First-principles data

Formula & Space group & Case & experimental value & Theory & Remark & Directional harmonic mean hole mass ⟨1/m$_{h}$*⟩⁻¹ [m_e] \\
\hline
B2PSb & R3m & +1.5% uniaxial strain along [0001] & - & PBE+D3(BJ) & - & 0.263 \\
Ta$_{2}$PbO$_{6}$ & P$\bar{3}$1m & - & - & r2SCAN & - & 0.645 \\
zinc-blende CdTe & F-43m & - & hole mass 0.72 m_e & RPBE & - & 0.165 \\
ordered Sc$_{0.5}$In$_{0.5}$N & P4/mmm & - & - & MS2 & doubtful & 0.575 \\